DFT results

Experimentally, CaWO4 (I41/a) has a density of 6.06 g/cm³ (phosphor).
Q: What does HSE give for calcium wolframate (No. 121)?
A: The calculated direct band gap is 5.85 eV, the D_calc is 5.45 g/cm³ and the formation energy ΔEcp relative to the most competing phases is 122 meV/atom.

Task: estimate the HSE result for AgBaAs (No. 194).
Answer: calculated direct band gap 0.61 eV